Calculations on an O atom (in a molecule with no bond to the surface; bonded to C; one of 2 alike) of intact adsorbed CoCp(CO)2 on α-cristobalite SiO2(101) with 4.9 single silanols per nm² (coverage 0.61 per nm²) with r2SCAN on r2SCAN+rVV10 geometries yield a Bader charge of O (ground state) of -1.16 e, a Bader charge of O (with the core hole, counting its charge) of -0.68 e, an adsorbate's gain of Bader electrons with the core hole (which overstates the charge transfer) of 0.06 and a range of the initial-state O 1s shifts over the like atoms (highest less lowest) of 0.08 eV.